{"formula": "weberite-type La3NbO7", "sg": "Pnma, orthorhombic", "case": "biaxially strained by -1.2% in the (100) plane", "xc": "r2SCAN", "remark": "doubtful", "me* [m_0]": 1.63}
{"formula": "URuGa5", "sg": "P4/mmm, tetragonal", "case": "shear strain of +3.6% between the [110] and [001] directions", "xc": "v2-sregTM", "remark": "not the ground state; doubtful: the run may have ended in a false, metastable or unconverged electronic or spin state", "DOS near EF (about ±0.2 eV) [states/eV per atom]": 0.655, "spin polarization near EF [%]": 15.95, "largest atomic spin magnetic moment [Bohr magnetons]": 1.806}
{"formula": "FeSbTe", "sg": "P21/c, monoclinic", "xc": "HLE17", "computed minimum vertical band gap [eV]": 0.414}
{"formula": "NpAsSe", "sg": "P4/nmm, tetragonal", "xc": "OFR2", "magnetic moment [μB/atom]": 1.22}